Computed values

formula, system, method, remark, calculated supercell band gap at Γ in the product state [eV]
InGaZnO4 (amorphous), "reaction Zn-O + NH3 → Zn-NH2 + H-O of one molecule with one Zn-O bond, at one 1.95 Å bond picked for a low transition state and for a low product, with the attacked Zn bonded to 4 O, and the leaving O to 2 Zn, 1 Ga and 1 In at angles of 90°, 104° and 157° to the bond", r2SCAN+rVV10, a learned potential made the glass; the attacked bond doesn't fully break, 1.17